First-principles data

When the tetragonal (P42/nmc) phase of HfO2 doped with Gd on 6.25% of cation sites, with 1.56% of the O sites vacant for charge compensation (coherent with the (111) plane of the polar phase at -2% biaxial strain, in its own most stable orientation, one SQS supercell (Hf30Gd2O63)) is calculated with r²SCAN+rVV10 (remark: the tetragonal cell is distorted, and is tetragonal only on average), the mean Bader charge of Gd is 2.21 e, the mean Bader charge of Hf is 2.73 e and the mean Bader charge of O is -1.37 e.